Computed values

a rearranged form of hydroxylated tetragonal SrTiO3(001), SrO-ended, with OH that bridge two Sr and lattice OH, after adsorbing 6.6 HF per nm², 1.21 nm² cell by r2SCAN+rVV10 (remark: a rebuilt layer, which a real surface needn't reach; from a provisional projection) => mean F-Sr ICOHP (added F bonded to 2 Sr) -0.84 eV, mean F-Sr bond order ICOBI (added F bonded to 2 Sr) 0.09